DFT results

1. InAlSe₃ (R32): PET-OMAD-S (machine-learned potential) C44 21.35 GPa, VRH Poisson's ratio 0.336, polycrystalline longitudinal sound velocity 4.414 km s⁻¹, shear sound speed (polycrystalline) 2.196 km s⁻¹, Debye temperature from elastic constants 258.5 K
2. Hf₂ZrTiO₈ (Cmm2), under biaxial strain of -2.4% in the (001) plane: r²SCAN+rVV10 energy difference ΔE with respect to the unstrained lattice 17.22 meV/atom, mean biaxial stress (tension positive) -9.809 GPa
3. TaRhNi₄ (F-43m), under biaxial strain of +0.75% in the (001) plane: GGA-PBEsol (remark: without LO-TO splitting) highest-frequency Γ mode without LO–TO splitting 434 cm^-1
4. NbMo₂ (Fd-3m): OFR2 volume 16.9 Å³/atom
5. MgZn₄S₃Te₂ (Imm2), fixed CdZn₄S₃Te₂ cell: HSE06 (remark: without LO-TO splitting) highest-frequency Γ mode without LO–TO splitting 347 cm^-1
6. Cu₃Te₂ (P4mm): AM05 ΔE_f -0.04 eV/atom
7. Cs₄Mg₂Pb₂As₃P (Fmm2), fixed Cs₄Mg₂Cd₂As₃P cell: r²SCAN min. optical phonon freq. at Γ (imag. as negative) -110.8 cm^-1
8. KNbO3 (P4mm): HSE06 (remark: doubtful: two programs disagree under PBEsol) shortest O nearest-neighbour distance 1.816 Å
9. BaPt3Ni2 (P6/mmm): rev-vdW-DF2 electronic density of states near the Fermi level (within about 0.2 eV) 0.905 states/eV per atom
10. CuAuCdGeS3Te (P1), at 2 GPa: AM05 (remark: doubtful: the gap is so narrow that the bands may be crossed or inverted) calculated minimum direct energy gap 0.145 eV
11. V2MoO8 (Cmm2), +1% uniaxial strain along [001]: r²SCAN energy difference ΔE with respect to the unstrained lattice 0.140 meV/atom, uniaxial stress (tension positive) 0.332 GPa
12. Cu3Au-type Pt₃Pb: PET-OMat-S (machine-learned potential) min. optical phonon freq. at Γ (imag. as negative) 72.78 cm^-1
13. rhombohedral BiAlO₃: HSE06 calculated E_gap 4.09 eV
14. Ga₃AlAsSb₃ (P3m1), ε_[11-20] = -3%, uniaxial: r²SCAN+SOC electronic density of states near the Fermi level (within about 0.2 eV) 0.018 states/eV per atom, energy difference ΔE with respect to the unstrained lattice 7.535 meV/atom, uniaxial stress (tension positive) -2.985 GPa
15. ZrPt₅Sb (P4/mmm): r²SCAN electronic density of states near the Fermi level (within about 0.2 eV) 0.459 states/eV per atom
16. Y2Se3 (C2/c): HSE06 calculated E_gap 2.16 eV
17. Zn₃STe₂ (P6₃mc): HSE06 calculated minimum direct energy gap 1.333 eV, hole effective mass (harmonic mean over directions) 0.300 m_e
18. MgZn₂O₃ (I-4m2), under biaxial strain of +2% in the (001) plane: r²SCAN energy difference ΔE with respect to the unstrained lattice 2.834 meV/atom, mean biaxial stress (tension positive) 1.820 GPa
19. TaPt₂S₃Se₃ (P3m1): r²SCAN+D3(BJ) min. optical phonon freq. at Γ (imag. as negative) 22.00 cm^-1
20. Pb₃Cd₂S₃Te₂ (R3m): vdW-DF m_e* 0.20 m_e
21. ordered GeS₀.₂Te₀.₈ (C2/m): optPBE-vdW calculated E_gap 0.34 eV
22. Nb₃RuCN₂ (Immm): HSE06 calculated E_gap 0.00 eV
23. Mg₂Cu₂Al (Immm), fixed Mg₂Pd₂Al cell: vdW-DF-C09 calculated E_gap 0.00 eV
24. SnAs2Se4 (R-3m): HSE06 (remark: doubtful: it includes the strain energy of another functional's geometry) ΔE_f -0.12 eV/atom